First-principles data

Within r2SCAN, MgNiAu6 (P4/mmm) is found to have a density of electronic states at εF of 0.36 per eV per atom.
Within r2SCAN, Hf2ZrPd4Si4 (Immm) is found to have a density of electronic states at εF of 0.16 per eV per atom.
TiRhZnIn (F-43m) was studied in r2SCAN, where its density of electronic states at εF equals 0.31 per eV per atom.
Zr4Pt2N (Fd-3m) was studied in r2SCAN, where its density of electronic states at εF equals 0.20 per eV per atom.
Within r2SCAN, Ba2PtCu (P21/m) is found to have a density of electronic states at εF of 0.58 per eV per atom.
Within r2SCAN, NbCo5 (F-43m) is found to have a density of electronic states at εF of 0.93 per eV per atom.
Within r2SCAN, CaPt4Sn2 (P42/mnm) is found to have a density of electronic states at εF of 0.40 per eV per atom.
Within r2SCAN, La3Ag2Si4 (C2/m) is found to have a density of electronic states at εF of 0.51 per eV per atom.
Within r2SCAN+rVV10, ordered Sr0.5Ca0.5AuBi (P-3m1) is found to have a density of electronic states at εF of 0.062 per eV per atom.
Within r2SCAN, LaRh2As2 (P4/nmm) is found to have a density of electronic states at εF of 0.52 per eV per atom.
Within r2SCAN, MoCoZn2 (P4mm) is found to have a density of electronic states at εF of 0.29 per eV per atom.
CePt2Si2 (P4/nmm) was studied in r2SCAN, where its density of electronic states at εF equals 0.59 per eV per atom.
Within r2SCAN, La3Mg3IrPd2 (P-62m) is found to have a density of electronic states at εF of 0.68 per eV per atom.
Within r2SCAN, YMgRh2 (P4/mmm) is found to have a density of electronic states at εF of 0.34 per eV per atom.
LaRhIn (C2/m) was studied in r2SCAN, where its density of electronic states at εF equals 0.53 per eV per atom.
TiAgAu4 (Pmmm) was studied in r2SCAN, where its density of electronic states at εF equals 0.50 per eV per atom.
Within r2SCAN, Co2Ni3Rh (C2/m) is found to have a density of electronic states at εF of 0.93 per eV per atom.
Y3N2S (P-3m1) was studied in r2SCAN, where its density of electronic states at εF equals 0.18 per eV per atom.
ZrNiAs2 (P4/nmm) was studied in r2SCAN, where its density of electronic states at εF equals 0.32 per eV per atom.
CoInTaS3 (P21/m) was studied in r2SCAN, where its density of electronic states at εF equals 0.20 per eV per atom.
Zr6NiP2 (P-62m) was studied in r2SCAN, where its density of electronic states at εF equals 0.73 per eV per atom.
MgPd2Sb (P4/mmm) was studied in r2SCAN, where its density of electronic states at εF equals 0.33 per eV per atom.
Within r2SCAN, TiW3 (Fm-3m) is found to have a density of electronic states at εF of 0.78 per eV per atom.
Within r2SCAN+rVV10, YbCmSe3 (Cmcm) is found to have a density of electronic states at εF of 0.62 per eV per atom.
ordered Ta0.5Nb0.5Ir (P4/mmm) was studied in r2SCAN, where its density of electronic states at εF equals 0.71 per eV per atom.
La2Ni3AgSn4 (P-4m2) was studied in r2SCAN, where its density of electronic states at εF equals 0.50 per eV per atom.
Within r2SCAN, Hf3Pd4 (R-3) is found to have a density of electronic states at εF of 0.54 per eV per atom.
Within r2SCAN, NbCrSi (Pnma) is found to have a density of electronic states at εF of 0.25 per eV per atom.
Within r2SCAN, Zr6AlSn (P-6m2) is found to have a density of electronic states at εF of 0.59 per eV per atom.
Ti4GeN2S (P-6m2) was studied in r2SCAN, where its density of electronic states at εF equals 0.56 per eV per atom.
Within r2SCAN, La2Rh5Zn2Bi (P4/mbm) is found to have a density of electronic states at εF of 0.37 per eV per atom.
Within r2SCAN, Mn2ZnGa (I4/mmm) is found to have a density of electronic states at εF of 0.46 per eV per atom.